Simulation summary

1. amorphous InGaZnO_x (In/Ga/Zn molar ratio 2/3/1), Ga atom (bonded to 4 O; 3.35 Å from the defect) at interstitial H (charge -1; as a hydroxyl; nearest metals Zn at 2.4 Å, Zn at 2.5 Å, In at 2.6 Å, Ga at 2.9 Å and Ga at 3.3 Å): r2SCAN (remark: not checked against measurements; a learned potential made the glass; metals trap two of the electrons, and in HSE06 such forms are almost never as stable as charge +1; includes a lasting rearrangement of the glass; without the cell's charged background, about 0.2 eV higher per unit of positive charge; with the core hole its sign may differ) initial-state Ga 1s binding-energy shift (relative to its element's mean in the defect-free film) 0.07 eV, initial-state Ga 1s binding-energy shift (relative to the same atom without the defect) -0.04 eV
2. amorphous InGaZnO_x (In/Ga/Zn molar ratio 2/1/2), Ga atom (bonded to 4 O; 3.53 Å from the defect) at an O vacancy holding two H (charge +2; as one H on metal and a hydroxyl; the missing O was bonded to 3 In and 1 Zn; nearest metals Zn at 1.9 Å, In at 2.1 Å, In at 2.2 Å, Ga at 3.7 Å and In at 3.8 Å): r2SCAN (remark: not checked against measurements; a learned potential made the glass; without the cell's charged background, about 0.2 eV higher per unit of positive charge; with the core hole its sign may differ) initial-state Ga 1s binding-energy shift (relative to its element's mean in the defect-free film) 0.06 eV, initial-state Ga 1s binding-energy shift (relative to the same atom without the defect) -0.02 eV
3. amorphous InGaZnO_x (In/Ga/Zn molar ratio 4/1/1), Ga atom (with a share of the trapped electrons; neighbours O at 1.86, 1.91 and 1.96 Å; nearest metal In at 2.78 Å; 4.8 Å from the defect) at an O vacancy holding one H (charge -1; as H on metal; the missing O was bonded to 3 In; nearest metals In at 2.0 Å, In at 2.1 Å, In at 2.3 Å, In at 3.1 Å and In at 3.3 Å): r2SCAN (remark: not checked against measurements; a learned potential made the glass; metals trap two of the electrons, and in HSE06 such forms are almost never as stable as charge +1; includes a lasting rearrangement of the glass; without the cell's charged background, about 0.2 eV higher per unit of positive charge; with the core hole its sign may differ) initial-state Ga 1s binding-energy shift (relative to its element's mean in the defect-free film) 0.41 eV, initial-state Ga 1s binding-energy shift (relative to the same atom without the defect) 0.19 eV
4. a-Ga-Zn-O (cation ratio Ga:Zn = 2:1), Ga atom (bonded to 4 O; 3.52 Å from the defect) at an O vacancy (charge +2; the missing O was bonded to 2 Ga and 2 Zn; nearest metals Ga at 2.2 Å, Zn at 2.4 Å, Ga at 2.4 Å, Zn at 2.7 Å and Zn at 2.8 Å): r2SCAN (remark: not checked against measurements; a learned potential made the glass; without the cell's charged background, about 0.2 eV higher per unit of positive charge; with the core hole its sign may differ) initial-state Ga 1s binding-energy shift (relative to its element's mean in the defect-free film) -0.19 eV, initial-state Ga 1s binding-energy shift (relative to the same atom without the defect) 0.09 eV